clean Si(001)-2×1, band of the wag of SiH2 bonded to Ge and Si (mixed with the twist of SiH2 bonded to Ge and Si; one mode per cell) at the reacting site after the step Si2H6(g) → Si2H5* + H* (at the two atoms of one dimer (bare Si and bare Ge)), 2.4 nm² cell by PBEsol (remark: the product may have lower forms) -> ω_harm 599 cm-1
SiO2(101) (α-cristobalite, 4.9 single silanols/nm²), band of the symmetric C-H stretch of CH3 bonded to C (6 modes per cell) at the reacting site after the step O-H* + Mo(NtBu)2(NMe2)2 → O-Mo(NtBu)2(NMe2)* + HNMe2, 1.6 nm² cell by r2SCAN+rVV10 (remark: such values missed their lab check in r2SCAN+rVV10; the product may have lower forms) -> harmonic vibrational frequency (intensity-weighted average) 3017 cm-1, band position with Morse anharmonic correction 2889 cm-1, ν̃_harm with H replaced by ²H 2167 cm-1